[r²SCAN] monoclinic Ir4 La8 Pd1 in C2/m: enthalpy of formation = -0.72 eV atom⁻¹
[r²SCAN] monoclinic La1 Mg1 O6 Ru1 Sr1 in Pc: largest spin magnetic moment in an atom-centered sphere = 1.54 Bohr magnetons, energy by which the best altermagnetic configuration is favored over the best non-altermagnetic one = -2.6 meV per magnetic atom
[r²SCAN] cubic F6 In1 Li1 Tl2 in Fm3̄m: nearest-neighbour In–F distance = 2.09 Å, nearest-neighbour Li–F distance = 2.11 Å, nearest-neighbour Tl–F distance = 2.97 Å
[r²SCAN+rVV10] triclinic C₁₇H₁₆N₄O₂ in P1̄: effective hole mass parallel to a = 0.98 m0